At the ωB97M-V/SMD//B3LYP-D4 level, the first intermediate in the aqueous cleavage of the V-O bond of VO(OH)2-OVO(OH)2 (a cluster model of V2O5) by H2O2 (keeping its O-O bond) (3 further explicit waters, etchant at 1 mol/L, a path on which the metal first binds the new group; at this point: with the bond whole and a new group other than water on the metal) shows a Wiberg bond index (WBI) for the V-O bond to the departing group of 0.50, a net atomic charge of the vanadium centre from intrinsic atomic orbitals of 1.41 e and a leaving O atom charge (IAO) of -0.78 e.